Calculated properties

RPBE//rev-vdW-DF2 run on AlBr2I* → AlBrI* + Br* step on Al-terminated D0₂₃-ZrAl3(110) (remark: this method puts whole depositions too far uphill) finished: reaction energy E_rxn, non-interacting separate adsorbates = -0.22 eV
optB88-vdW on rev-vdW-DF2 geometries run on bare TiN(100), ordered monolayer of the phosphonic acid C7H9O3P (R-PO(OH)2 → RPO3H* + ½ H2, R = benzyl), 3.74 molecules per nm², 1 per cell (remark: this kind of calculation missed its lab check; such changes were mostly too negative; noisy by about 0.05 eV) finished: overlayer-induced change in work function ΔW = 0.57 eV
r2SCAN run on c-silicon, Cl_{i}–As_{Si} center, net magnetization 1 μB (q = +1), 0 μB (q = 0), metastable geometry for q = +1 (remark: it has rearranged away from the named sites; one charge is never the lowest (negative U); one charge would lose its carrier to a band; such values missed their lab check) finished: 1D effective phonon energy ħΩ, charge +1, +1/0 CCD = 15 meV, ΔE_rel at q = 0, initial geometry q = +1 = 0.27 eV, Huang–Rhys factor in charge state 0, starting from the geometry of charge state +1 = 16, 1D effective phonon energy ħΩ, charge 0, +1/0 CCD = 16 meV, emission bandwidth at 0 K for electron capture by a center of charge +1 = 0.14 eV
r2SCAN run on amorphous InZnO_x (In/Zn = 2/1), O atom (bonded to 3 In and 1 Zn at 2.09 to 2.46 Å), pristine structure from quench run 7 (remark: such values missed their lab check; a learned potential made the glass) finished: ¹⁷O quadrupolar coupling constant C_Q = 2.34 MHz, electric field gradient asymmetry parameter = 0.66
LAK ΔSCF on r2SCAN geometries run on amorphous In-Zn oxide (In:Zn = 5:1), In atom (with a share of the trapped electrons; neighbours O at 2.16, 2.20, 2.21 and 2.22 Å; nearest metal In at 2.88 Å; 1.73 Å from the defect) at an O vacancy (charge 0; the missing O was bonded to 3 In; nearest metals In at 1.6 Å, In at 1.7 Å, In at 2.0 Å and In at 3.8 Å) (remark: not checked against measurements; a learned potential made the glass) finished: In 3d XPS binding energy shift vs. the mean over In atoms in the defect-free film = 0.39 eV
rev-vdW-DF2//r2SCAN+rVV10 run on initially clean, unterminated 4H-SiC(11-20) after adsorbing 14.9 nm⁻² of Cl, removal of one surface atom as SiCl4(g), lateral cell area of 1.07 nm² (remark: not checked against measurements; a rebuilt layer, which a real surface needn't reach; an upper bound) finished: minimum removal energy over the sites sampled, any ligands coming from the surface = 0.37 eV
rev-vdW-DF2 run on a-InGaZnO4 terminated by OH at an areal density of 6.9 nm⁻², band of the C-C stretch of CH3 bonded to C (mixed with the O-C stretch of CH2 bonded to C and O; the higher in wavenumber of 2 such; one mode per cell) at the reacting site after the step O-H* + Si(OEt)4 → O-Si(OEt)3* + EtOH, lateral cell size 1.2 nm² (remark: such values missed their lab check in r2SCAN+rVV10; one small patch, and a learned potential made the glass; the product may have lower forms) finished: harmonic wavenumber = 1055 cm⁻¹
harmonic transition-state theory on rev-vdW-DF2 run on the reaction Ru(CH2CHCHCH2)(PhEt)* → Ru(CH2CHCHCH)(PhEt)* + H* on Ru(0001) precovered with 7.5 CO per nm², 1.59 nm² cell, PhEt: ethylbenzene (remark: this method missed its lab check on clean surfaces' barriers; an adsorbate's ring lies on the surface, and has nearly left its metal; an adsorbed state may be short-lived; may be too fast, as any rise to the separated fragments isn't counted) finished: log10 kf(200 °C) in s⁻¹ = 10.6, log10 kf(300 °C) in s⁻¹ = 11.2, log10 kf(400 °C) in s⁻¹ = 11.6
ωB97X-D3(BJ) run on formation of SiHI2 and HBr from SiH2I2 and a free Br atom via gas-phase abstraction finished: 298 K reaction entropy at 1 bar = 32.8 J/(mol K), ZPE contribution to the enthalpy of reaction = -8.1 kJ mol⁻¹
PBEsol ΔSCF on r2SCAN+rVV10 geometries run on clean AlN(10-10), N atom (in C6H18N3Ti; bonded to 2 C and Ti) of the adsorbed product of the step Ti(NMe2)4 → Ti(NMe2)3* + NMe2*, coverage = 1.08/nm2 (remark: its lab check passed, but had no case like this; the product may have lower forms) finished: N 1s binding energy (referenced to the vacuum level of the adsorbate-free surface, calibrated to one measured line) = 403.14 eV, ΔEB(N 1s) relative to the substrate line = 1.78 eV
PBEsol on HSE06 geometries run on monoclinic zirconium dioxide in P21/c, Cl_{O}–Ca_{Zr} center, charge 0, spin 1/2, on the O site with 3 Zr at a mean 2.09 Å, about C1 symmetry, nucleus: O with 2 Zr at 2.13 to 2.22 Å, 1 Ca at 2.31 Å, 1 Cl at 2.43 Å and 1 O at 2.44 Å, with the most spin (remark: this charge is never the stable one) finished: ¹⁷O isotropic hyperfine coupling constant = -24.8 MHz, axial component of the ¹⁷O hyperfine tensor, (A∥ − A_iso)/2 = -89.6 MHz, ¹⁷O quadrupole coupling constant = -9.29 MHz, Voronoi spin population of the atom = 0.580 electrons
DD-r2SCAN run on monoclinic hafnia, point defect W_{i}, total magnetization (μB): 1 for q = +1, 0 for q = 0 (remark: the spin is unsure; such barriers missed their lab check, and real ones can be far lower) finished: classical electron-capture energy barrier from the crossing of the configuration-coordinate curves, initial charge +1 = 0.18 eV, Marcus barrier for conduction-band electron capture by the +1 charge state = 0.12 eV
HSE06 on r2SCAN geometries run on amorphous In-Ga-Zn-O (In:Ga:Zn = 1:4:1), Zn atom (bonded to 5 O at 2.02 to 2.16 Å), pristine structure from quench run 7 (remark: such values missed their lab check; a learned potential made the glass) finished: ⁶⁷Zn quadrupole coupling constant (C_Q) = 22.0 MHz
CCSD(T)//ωB97X-D3(BJ) run on the gas-phase ligand exchange RhH2Cl + SiH4 → RhH3 + SiH3Cl (remark: not checked against measurements) finished: enthalpy of reaction at 298 K = -53.3 kJ mol⁻¹
HSE06 run on wurtzite gallium nitride, point defect Re_{Ga}, charge +2, spin 1, about C3v symmetry, nucleus: Ga with 4 N at 1.92 to 2.02 Å, 3.25 Å from the atom with the most spin, mean of 6 alike (remark: the isotropic part lacks core polarization) finished: ⁶⁹Ga isotropic hyperfine coupling = 36.7 MHz, ⁶⁹Ga anisotropic hyperfine parameter b (A∥ = a + 2b) = 3.30 MHz
TASK run on substitutional P at the Si dangling-bond site (three C neighbours) near the interface between Al2O3 and 4H-SiC(0001), 4H-SiC(0001) Si-face/Al2O3, interface no. 1, 0.9 Å on the semiconductor side (remark: one site in one model; one charge is only metastable; the same calculation in HSE06 missed its lab check) finished: thermodynamic charge-state transition energy (+2/+1) measured from the valence band top of 4H-SiC = -0.34 eV, thermodynamic charge-state transition energy (0/-1) measured from the valence band top of 4H-SiC = 3.76 eV, thermodynamic charge-state transition energy (0/-2) measured from the valence band top of 4H-SiC = 3.48 eV, thermodynamic charge-state transition energy (-1/-2) measured from the valence band top of 4H-SiC = 3.19 eV
r2SCAN+rVV10 run on Nb2O5 glass, reaction Nb-O + H2 → Nb-H + H-O of one molecule with one Nb-O bond, for one representative 1.89 Å Nb–O bond, attacked Nb coordinated by 7 O, leaving O by 2 Nb, Nb–O–Nb angle 139° (remark: this method missed its lab check on reaction energies; a learned potential made the glass; other bonds change too; the search is unsure in glasses with a metal; reducing the cations instead may be far more favourable; the attacked bond doesn't fully break) finished: ΔG of reaction at 25 °C, 1 bar per gas = 1.81 eV, ΔG of reaction at 400 °C, 1 bar per gas = 2.32 eV, ΔG of reaction at 900 °C, 1 bar per gas = 3.01 eV
harmonic transition-state theory on r2SCAN+rVV10//rev-vdW-DF2 run on elementary step SiCl(ads) + H(ads) → HCl(ads) + Si(ads) on Rh(211) (remark: the same calculation in rev-vdW-DF2 missed its lab check on barriers; a lower path, on which other bonds change too, may exist; the path's real top is probably higher; probably too high; only an estimate, as no saddle converged; the slab's lower magnetic state isn't used; a reactant or product has no intact minimum) finished: log10 of the forward rate coefficient in s⁻¹ per surface site at 200 °C, for unit coverages of the reactants = -20.4, log10 of the forward rate coefficient in s⁻¹ per surface site at 300 °C, for unit coverages of the reactants = -14.2, log10 of the forward rate coefficient in s⁻¹ per surface site at 400 °C, for unit coverages of the reactants = -9.9
ωB97X-D3(BJ) run on the product complex of the gas-phase ligand exchange SiH3N(CH3)2 + In(CH3)3 → SiH2(CH3)(N(CH3)2) + InH(CH3)2, singlet finished: entropy relative to the separated reactants at 298 K and 1 bar = -202.5 J/(mol K), r_N–In (extra reactant–reactant bond) = 2.39 Å, Mayer bond order (MBO) of the additional N–In bond linking the reactants = 0.22, Hirshfeld fragment charge (first reactant) = 0.09 e
r2SCAN+rVV10 run on Si3N4(0001) (beta phase) with surface concentrations of 6.0 × 10¹⁴ F/cm² and 6.0 × 10¹⁴ NH/cm², ligand transfer F* + AlCl(CH3)2 → CH3* + AlFCl(CH3), which hands CH3 to a top Si atom (originally bonded to 3 N and 1 F), lateral cell area of 1.50 nm² finished: ΔZPE of activation from the adsorbed state = 0.03 eV, ZPE correction to ETS (referenced to separated reactants) = 0.07 eV, zero-point energy contribution to the adsorption energy prior to reaction = 0.04 eV, ZPVE correction to ΔE_rxn (separated products relative to separated reactants) = 0.04 eV
r2SCAN run on amorphous In-Ga-Zn oxide (In:Ga:Zn = 4:2:3), In atom (with a share of the trapped electrons; neighbours O at 2.14, 2.15 and 2.24 Å; nearest metal Zn at 2.52 Å; 1.83 Å from the defect) at an O vacancy with one H 2.7 Å away (charge -1; as H on metal; the missing O was bonded to 1 In, 1 Ga and 1 Zn; the metals nearest to the vacant site are Zn at 1.8 Å, In at 1.8 Å, In at 2.8 Å, In at 2.9 Å and Ga at 3.1 Å) (remark: such values missed their lab check, which had only other elements; a learned potential made the glass; metals trap two of the electrons, and in HSE06 such forms are almost never as stable as charge +1) finished: ¹¹⁵In C_Q = -454 MHz, electric field gradient asymmetry parameter = 0.34
rev-vdW-DF2 run on dissociation of adsorbed CH3N(CH)CH2 into adsorbed CH3NCH2 and CH on the Al-terminated NiAl(100) surface (remark: this method missed its lab check) finished: ETS − EIS, with the adsorbed reactant as initial state = 1.14 eV
DD-PBE0 on HSE06 geometries run on beta-gallium(III) oxide, point defect Mo_{Ga}, charge 0, spin 3/2, on the Ga site with 6 O at a mean 2.00 Å, about Cs symmetry, nucleus: Mo with 6 O at 2.06 to 2.13 Å, part of the defect and with the most spin (remark: not checked against measurements) finished: ⁹⁵Mo quadrupolar coupling constant CQ = -2.55 MHz
r2SCAN molecular dynamics run on rearranged form of amorphous Al2O3 with OH, then modified (added HCl: 7.2 per nm²), recoil ejection of HCl from the surface, kick along the outward normal to the group HCl as a whole, which has no covalent bonds to the surface and whose Cl is outermost, 1.11 nm² cell at 0 K (remark: not checked against measurements; a learned potential made the glass) finished: outward E_kin of HCl after escape (estimate for 0.4866 eV recoil) = 0.18 eV, outward E_kin of HCl after escape (estimate for 0.811 eV recoil) = 0.50 eV
RPBE on rescaled rev-vdW-DF2 geometries run on Hf substituting for one Si atom in the outermost layer of the Mo/Si-terminated tetragonal MoSi2(110) surface (remark: the same calculation in rev-vdW-DF2 missed its lab check on pure metals) finished: Hf_Si defect formation energy with chemical potentials from solid Hf and solid Si = 0.09 eV, solute segregation energy (zero at the corresponding site 4.5 Å deep, negative where this site is more stable) = -1.52 eV
PBE0-D3(BJ)/SMD//B3LYP-D4 with 12 explicit outer waters run on Ti(OH)4(H2O)2 + C6H15NO3 = Ti(C6H13NO3)(OH)2 + 4 H2O (aqueous), ligand, in any protonation state: triethanolamine (remark: not checked against measurements, and ωB97M-V/SMD's mean absolute error on binding constants is 2.5 log units) finished: log K value for the reaction at 25 °C = 13.7
rev-vdW-DF2 run on Zr(CH3O)(MeCp)2(CH3) adsorbed on Si-terminated ZrSi2(021) (axes c < a < b) (remark: this method missed its lab check) finished: adsorption energy E_ads (negative = bound) = -1.42 eV, formation energy referenced to solid Zr and gas-phase CH4, H2O and H2 = 9.76 eV
PBEsol on rescaled r2SCAN geometries run on tetragonal dimolybdenum nitride in I41/amd, freestanding (101) thin film (t = 1.12 nm), 18-atomic-layer slab, Mo-terminated on both sides, unrelaxed spacing of 0.94 Å to the subsurface Mo/N layer, T = 300 K, transport along [010] (remark: not checked against measurements) finished: G_ball/W = 6.19 G₀/nm, Sharvin conductance per unit cross section GSh/A = 0.429 ×10¹⁵ S/m², ballistic conductance per unit area normalised by its bulk value = 0.450, (σ/τ)/(σ/τ)_bulk at equal constant τ = 0.267
rev-vdW-DF2 run on the reaction Ir(MeCp)(cod)* → Ir(cyclo[C(CH2)CHCHCHCH])(cod)* + H* on Ir(111) precovered with 3.7 NH per nm², 1.61 nm² cell, cod: 1,5-cyclooctadiene (remark: this method missed its lab check on clean surfaces' barriers; the layer has a lower arrangement that the search missed; the search may have missed a lower arrangement of the layer; any barrier to entering the layer is left out) finished: transition-state energy referenced to the vapour-phase reactant = 0.14 eV
RPBE run on GB diffusion of Co in the Σ5 (210)[001] symmetric tilt GB of fcc Cu (remark: the same calculation in r2SCAN missed its lab check) finished: diffusion barrier of the Co_CuV_Cu pair along [001] = 0.33 eV, diffusion barrier of the Co_CuV_Cu pair along [1-20] = 0.33 eV, Em^[001] (Co interstitial/interstitialcy) = 0.51 eV, Em^[1-20] (Co interstitial/interstitialcy) = 0.75 eV
PBE0-D3(BJ)/SMD//B3LYP-D4 run on acid hydrolysis reaction of Si(OH)3-OGa(OH)2(H2O) with H3O⁺ (aqueous Si–O cleavage, Ga silicate cluster model), extra explicit waters: 3, etchant: 1 M, mechanism: associative (remark: this method missed its lab check; includes the metal's uptake of water; the metal may hold too few waters; forms with a further bridge, which can be much lower, were left out) finished: Gibbs free energy of the second intermediate (adduct) relative to the separated reactants at 25 °C = 34.1 kJ mol⁻¹
r2SCAN run on hafnon (hafnium silicate), Ti_{Hf}–F_{O} center, defect charge -1, Cs point symmetry finished: d(F–Si) at the defect = 1.642 Å, total magnetic moment (spin contribution) = 2 Bohr magnetons